CuGa3P2Se2 [P-4m2]
functional: PET-OMAD-S (machine-learned potential)
bulk modulus: 73 GPa